Calculated properties

formula & space group & system & method & remark & result \\
\hline
a shorted capacitor of tetragonal (P42/nmc) ZrO2 (100) between O-ended RuO2(100) electrodes & - & 8 cation planes thick, clamped to the polar phase's lattice, pseudocubic indices, fourfold axis in the plane along the polar phase's long axis, rutile RuO2 strained to fit the film, single domain & spin-polarized r²SCAN+rVV10 on geometries relaxed without spin & the same calculation in HSE06 missed its lab check; an electrode reconstructed; an interface reacted; sensitive to spin & electron barrier (mean of both interfaces) 2.58 eV; hole barrier (mean of both interfaces) 2.01 eV \\
amorphous In-Ga-Zn-O (In:Ga:Zn = 4:1:1) & - & O atom (bonded to 2 In and 1 Ga; 2.84 Å from the defect) at interstitial H (charge -1; as H on metal; nearest metals Zn at 1.7 Å, In at 1.8 Å, Ga at 2.8 Å, In at 3.3 Å and In at 3.4 Å) & LAK on r²SCAN geometries & such values missed their lab check; a learned potential made the glass; usually not the lowest form at this charge & quadrupole coupling C_Q of ¹⁷O 4.26 MHz \\
N₂H₄* → NH₂NH* + H* on acac-precovered Ir(211) (1.6 acac/nm²) & - & 1.82 nm² cell, acac: acetylacetonate & harmonic transition-state theory on RPBE//rev-vdW-DF2 & the layer has a lower arrangement that the search missed; the layer rearranges into a lower form than its reference; the search may have missed a lower arrangement of the layer; any barrier to entering the layer is left out & log10 of the reaction probability per collision from the gas (300 °C, if the layer doesn't block it) 0.0 \\
the gas-phase ligand exchange SiH3OCH3 + AlH3 → SiH4 + AlH2(CH3O) & - & - & PW6B95-D3(BJ)//ωB97X-D3(BJ) & not checked against measurements & reaction enthalpy at 298 K -55.3 kJ/mol \\
gaseous HfCl3(NEt2) & - & name: trichloro(diethylamido)hafnium & binary-encounter-Bethe (BEB) theory on G0W0 levels//ωB97X-D3(BJ) & not checked against measurements & electron-impact ionization rate coefficient (Maxwellian electrons, kT = 2 eV) 5.4e-16 m³/s; electron-impact ionization rate coefficient (Maxwellian electrons, kT = 3 eV) 5e-15 m³/s; electron-impact ionization rate coefficient (Maxwellian electrons, kT = 5 eV) 3.6e-14 m³/s; electron-impact ionization rate coefficient (Maxwellian electrons, kT = 10 eV) 1.9e-13 m³/s \\
bare ruthenium (0001) substrate & - & band of the antisymmetric Ru-C stretch of CH2 bonded to three Ru (mixed with the twist of CH2 bonded to three Ru; the higher in wavenumber of 2 such; one mode per cell) at the reacting site after the step Me* → CH2* + H* (earlier: Me is adsorbed alone), A_cell = 1.0 nm² & rev-vdW-DF2 & the product may have lower forms & mean length of the stretching bonds 2.074 Å \\
amorphous In-Ga-Zn-O (In:Ga:Zn = 3:1:2) & - & hydroxyl's O at interstitial H (charge +1) & r²SCAN with a full core hole & such values missed their lab check; a learned potential made the glass; some sites aren't minima in HSE06; some sites include a lasting rearrangement of the glass & shift of the onset of the O K-edge absorption (relative to the same atom without the defect, mean over the 3 sites where it's bonded to 2 In) 1.86 eV; shift of the onset of the O K-edge absorption (relative to the same atom without the defect, mean over the 9 sites where it's bonded to 2 In and 1 Zn) 1.93 eV; shift of the onset of the O K-edge absorption (relative to the same atom without the defect, mean over the 6 sites where it's bonded to 3 In) 2.00 eV; shift of the centroid of the O K-edge absorption (relative to the same atom without the defect, mean over 29 sites) 0.95 eV; shift of the centroid of the O K-edge absorption (relative to the same atom without the defect, lowest of 29 sites) 0.60 eV; shift of the centroid of the O K-edge absorption (relative to the same atom without the defect, highest of 29 sites) 1.50 eV \\
GaP (gallium(III) phosphide) & - & Zr atom occupying a Ga lattice site (Zr_Ga), charge -1, spin 1, about Td symmetry, nucleus: P with 4 Ga at 2.35 to 2.36 Å, 5.98 Å from the atom with the most spin, mean of 12 alike & r²SCAN on HSE06 geometries & the isotropic part lacks core polarization & isotropic ³¹P hyperfine coupling a 7.88 MHz; axial ³¹P hyperfine coupling b (A∥ = a + 2b) 0.83 MHz \\
4H-SiC(0001), with one OH on each top Si atom & - & ordered monolayer of the aminosilane C15H36N2Si (O-H* + R-SiMe2(NMe2) → O-SiMe2R* + HNMe2, R = 11-aminoundecyl), 3.05 molecules per nm², 1 per cell & rev-vdW-DF2 & this kind of calculation missed its lab check; on the hexagonally stacked one of this polytype's two terraces; such tilts were far too large & tilt of the tails from the surface normal 50 degrees \\
the gas-phase reaction MoOCl4 + SiH3OSiOSiH3 → MoO(SiCl(OSiH3)2)Cl3 & - & second reactant: a molecular model of a twofold Si, which is a silylene; surface modeled: silica & transition-state theory with Eckart tunneling on PW6B95-D3(BJ)//ωB97X-D3(BJ) & not checked against measurements; overstated, as the saddle lies below the reactants & log10 of the rate constant in cm³ molecule⁻¹ s⁻¹ (100 °C, high-pressure limit) -9.6; log10 of the rate constant in cm³ molecule⁻¹ s⁻¹ (200 °C, high-pressure limit) -9.6; log10 of the rate constant in cm³ molecule⁻¹ s⁻¹ (300 °C, high-pressure limit) -10.0; log10 of the rate constant in cm³ molecule⁻¹ s⁻¹ (400 °C, high-pressure limit) -10.6 \\
amorphous SiO2 with 4.1 OH per nm² & - & O atom (in C12H28HfO4; bonded to C and Hf; O-C 1.41 Å, O-Hf 1.94 Å) of reacted Hf(OiPr)4 (split into C9H21HfO3 (on O) and C3H7O (on Si)), coverage 0.34 per nm² & r²SCAN on r²SCAN+rVV10 geometries & one small patch, and a learned potential made the glass; the surface is metastable, as it has a lower form; other products may be lower & Bader charge of O (ground state) -1.24 e; Bader charge of O (with the core hole, counting its charge) -0.71 e; adsorbate's gain of Bader electrons with the core hole (which overstates the charge transfer) 0.11 \\
monoclinic zirconium oxide & No. 14 & Te atom occupying an O lattice site (Te_O), charge +1, spin 1/2, on the O site with 3 Zr at a mean 2.09 Å, about C1 symmetry, nucleus: Zr with 6 O at 2.04 to 2.31 Å and 1 Te at 2.71 Å, 2.71 Å from the atom with the most spin & r²SCAN on HSE06 geometries & this charge is never the stable one & net spin on the atom (in its Voronoi cell) 0.128 electrons \\
HfO₂ (hafnium dioxide) & - & O primary knock-on atom (PKA), baddeleyite-type monoclinic phase with a < b < c and β = 99°, 192-atom cell, T = 0 K, one run, primary knock-on atom bonded to 3 Hf, launched with 24.8 eV at ~3° off [001] and 69° from head-on with a bonded neighbour, aimed to miss the O atom 2.6 Å ahead by 1.0 Å & r²SCAN molecular dynamics & - & number of vacant Hf sites left 0.00; number of vacant O sites left 1; number of atoms left out of place (interstitial, shifted or on another element's site) 2; number of atoms that took a like atom's site 1; final distance of the struck atom from its site 4.7 Å \\
Si₂N₂O in the amorphous state & - & reaction Si-N + H2S → Si-SH + H-N of one molecule with one Si-N bond, one representative 1.73 Å bond, attacked Si coordinated by 1 O and 3 N, leaving N by 3 Si at 108° and 111° to that bond & rev-vdW-DF2 on r²SCAN+rVV10 geometries & barely checked against measurements; a learned potential made the glass; probably about 0.2 eV too low, to judge by coupled cluster on molecules; the attacked bond doesn't fully break & transition-state energy (relative to the free gas and the empty glass) 4.67 eV; activation barrier (from the molecule's lowest state beside the bond) 4.58 eV \\
Na₂Si₂O₅ in the amorphous state & - & one Ar atom, at one cell's bottleneck, in a ring of 3 Na, 3 Si and 6 O atoms, centred 1.04 Å from the nearest atom of the undisturbed glass, closest contact Ar to Na 2.58 Å & r²SCAN+rVV10 & not checked against measurements; a learned potential made the glass; bonds of the glass change & barrier to permeation (highest point of the easiest path through the glass, relative to the free gas) 1.75 eV; barrier to diffusion (highest point of the easiest path through the glass, relative to the lowest site) 1.86 eV; zero-point correction to the barrier to permeation 0.02 eV \\
ferroelectric orthorhombic (Pca2_1) Hf₀.₅Zr₀.₅O₂(111) sandwiched between short-circuited Rh(111) electrodes & - & 6 cation planes thick, ordered alloy, fcc Rh strained to fit the film, abrupt single-domain model, polarization counted from cubic fluorite, with 1 O removed for each outermost cation at its top interface, polarized away from the top interface & TASK on r²SCAN+rVV10 geometries & not checked against measurements & shift of the top interface's electron barrier from the stoichiometric interface's -0.50 eV \\
NbSi₂ (niobium disilicide) & No. 180 & vacancy-mediated migration of Mn, substituting for Nb, as a complex with a vacant Nb site & r²SCAN & this method missed its lab check; an upper bound; a lower path may be missing & activation energy of diffusion at a fixed vacancy concentration 4.56 eV \\
amorphous In-Ga-Zn oxide (In:Ga:Zn = 1:4:1) & - & H atom (neighbours Ga at 1.63 Å (which has 3 O), Ga at 1.82 Å (4 O); nearest O at 2.50 and 2.65 Å) at an O vacancy holding two H (charge +2; as one H on metal and a hydroxyl; the missing O was bonded to 3 Ga and 1 Zn; nearest metals Ga at 1.8 Å, Ga at 2.0 Å, Ga at 2.4 Å, Zn at 2.7 Å and Ga at 3.5 Å) & HSE06 on r²SCAN geometries & such values missed their lab check, which had only other elements; a learned potential made the glass & quadrupole coupling C_Q of ²H 0.086 MHz; field-gradient asymmetry η 0.20 \\
amorphous In-Ga oxide (In:Ga = 1:5) & - & 60 Ga atoms, defect-free, quenched sample 6 & r²SCAN & such values missed their lab check; a learned potential made the glass & mean size of the quadrupole coupling C_Q of ⁷¹Ga (over all) 15.8 MHz; mean size of the quadrupole coupling C_Q of ⁷¹Ga (over the 41 bonded to 4 O) 16.2 MHz; mean size of the quadrupole coupling C_Q of ⁷¹Ga (over the 19 bonded to 5 O) 14.9 MHz \\
CdTe (cadmium(II) telluride) & - & Ru atom occupying a Cd lattice site (Ru_Cd), charge +2, atom: Te with 1 Ru at 2.55 Å and 3 Cd at 2.98 Å, 2.6 Å from the defect & r²SCAN & - & Bader charge of Te (ground state) -0.35 e; change in the Bader charge of Te (from the perfect crystal) 0.25 e \\
tetragonal strontium titanium oxide & No. 140 & Ag atom occupying a Ti lattice site (Ag_Ti), N↑ − N↓ equivalent to 0 μB at q = +1 and 1 μB at q = 0 & HSE & the same atoms are lower as another defect; one charge is never the lowest (negative U); the carrier changes its orbital on the way; depends on the cell's size; may include a distortion of the host itself; from an extrapolated curve; such barriers missed their lab check, and real ones can be far lower & classical capture barrier from the configuration-coordinate curves (electron capture at charge +1) 0.36 eV \\
ZrSiO4 & I41/amd & N on O's site next to a vacancy of O, in its lowest form at each charge & DD-r²SCAN & not checked against measurements & lowest principal value of the elastic dipole (positive if it expands the crystal) (charge -1, Fermi level at the valence band top) -3.2 eV; middle principal value of the elastic dipole (positive if it expands the crystal) (charge -1, Fermi level at the valence band top) 0.2 eV; highest principal value of the elastic dipole (positive if it expands the crystal) (charge -1, Fermi level at the valence band top) 1.0 eV \\
cubic yttrium(III) oxide & No. 206 & Coᵢ migration, path: the lowest for long-range travel, charge +1 & r²SCAN & the supercell may bias an open shell's anisotropy; not checked against measurements & lowest principal value of the saddle's elastic dipole less the ground state's orientation average (positive if it expands the crystal) -4.6 eV; middle principal value of the saddle's elastic dipole less the ground state's orientation average (positive if it expands the crystal) 5.3 eV; highest principal value of the saddle's elastic dipole less the ground state's orientation average (positive if it expands the crystal) 6.8 eV \\
Re at the coincidence interface of Cu(111) with Ru(0001) & - & one solute atom per 0.72 nm², matched at 13:12 surface cells, rotated by 16.1°, Ru strained by -2.7% and -2.7% & RPBE & not checked against measurements; an idealized interface, with no sites tried inside the Ru & segregation energy from a substitutional site in bulk Cu (negative if bound) (most stable site) -1.11 eV \\
AlN (aluminium nitride) & - & Hf atom occupying an Al lattice site next to a Be atom occupying an Al lattice site (Hf_Al–Be_Al), charge -1, spin 1/2, about C1 symmetry, nucleus: Be with 4 N at 1.77 to 1.94 Å, part of the defect, 2.92 Å from the atom with the most spin & HSE & - & principal ⁹Be hyperfine value (smallest in size) -0.46 MHz; principal ⁹Be hyperfine value (middle in size) -0.54 MHz; principal ⁹Be hyperfine value (largest in size) -1.14 MHz \\
short-circuited TiN(111)/Al₀.₆₇Sc₀.₃₃N(0001)/TiN(111) capacitor with a wurtzite film and Ti-terminated electrodes & - & 8 cation planes thick, ordered alloy with zigzag chains of the rarer cation, rock-salt TiN strained to fit the film, single domain, with Mg in place of all the outermost cations at its top interface, polarized away from the top interface & TASK on r²SCAN+rVV10 geometries & not checked against measurements; the electrode is strained by up to 5.6% & out-of-plane electric field in the film (negative if it opposes the polarization) 0.6 MV/cm \\
bare Au(111) & - & ordered monolayer of the sulfonic acid C18H38O3S (R-SO3H → RSO3* + ½ H2, R = octadecyl) & optB88-vdW on rev-vdW-DF2 geometries & this kind of calculation missed its lab check; without the herringbone reconstruction & packing density with the lowest energy per molecule (out of 3.43, 3.92 and 4.58) 4.58 molecules/nm² \\
beta-Si3N4 & P63/m & Ga on Si's site, neutral, 1 unpaired electron, 1e20 defects/cm³, averaged over directions & r²SCAN + T-matrix and Boltzmann transport & this method missed its lab check; leaves out scattering by the defect's spin or reorientation; may not be converged in the phonon mesh; this method makes the pure crystal's conductivity far too high; a defect's relative effect may be much too large; sensitive to a small gap between the defect's levels & reduction of the lattice thermal conductivity at 300 K 60 % \\
amorphous InGaZnO4 (cooled at 3 K/ps) & - & In atom (bonded to 5 O; 2.62 Å from the defect) (the lower in coupling of 2 such) at interstitial H (charge +1; as a hydroxyl; nearest metals In at 2.6 Å, In at 2.6 Å, In at 2.6 Å, Zn at 2.7 Å and Zn at 3.0 Å) & LAK on r²SCAN geometries & such values missed their lab check, which had only other elements; a learned potential made the glass & quadrupole coupling C_Q of ¹¹⁵In -215 MHz \\
InMe3 adsorbed on Ge(100)-(2×1), with one SH and one H on each dimer, and every SH on the same side of the row & - & coverage 0.78 per nm², reacted: split into InC2H7S (with SH from the surface, on S) and CH3 (on Ge), 1 In-C bond opened & rev-vdW-DF2//r²SCAN+rVV10 & not checked against measurements; other products may be lower & reactive adsorption energy from the gas (negative if exothermic) -1.12 eV \\
H₂O* on CH₂CHCH₂-precovered Rh(111), 3.0 CH₂CHCH₂ nm⁻² & - & lateral cell area: 1.01 nm² & rev-vdW-DF2 & this method missed its lab check on clean surfaces & adsorption energy (negative if bound) -0.34 eV \\
inverse spinel dizinc stannate & No. 91 & Ba atom occupying a Sn lattice site (Ba_Sn) & r²SCAN with HSE06 band edges & - & zero phonon line (hole capture at charge -2) 1.96 eV; relaxation energy (hole capture at charge -2) 0.46 eV; classical barrier to nonradiative capture (hole capture at charge -2) 1.20 eV \\